Calculated properties

r2SCAN+rVV10 run on trigonal YbHgSn2P2 [P-3m1, #164] finished: G-modulus = 21 GPa, Young's modulus = 53 GPa
r2SCAN+U run on Ni3Si4O12 [P-1] finished: G-modulus = 29 GPa, Young's modulus = 70 GPa